Simulation summary

HSE06 hybrid DFT run on rutile (TiO2), complex of hydrogen in an interstitial position and substitutional aluminum on the titanium site, charge -1, spin 1/2, about C1 symmetry, nucleus: Ti with 6 O at 1.97 to 2.04 Å, with the most spin (remark: hardly checked against measurements for such a metal; much of the isotropic part may be the PAW potential's error; the orbital term is left out, and may be large) finished: isotropic ⁴⁷Ti hyperfine coupling a = 29.7 MHz